Calculated properties

LDA gives a bilayer of WSSe (Se-W-S from the bottom) on MoSSe (Se-Mo-S from the bottom) in AbA CbC stacking (sites lettered from the bottom, anions in capitals, strained to a common lattice) (remark: not checked against measurements) a relative energy with respect to AbA BaB stacking of 31.89 meV per unit cell, an interlayer distance between facing atomic planes of 3.108 Å, a change in electrostatic potential from the bottom vacuum to the top vacuum of -1248.4 mV, an interlayer shear mode frequency in the rigid-layer approximation of 12.6 1/cm and a LB mode frequency (rigid-layer approximation) of 26.0 1/cm.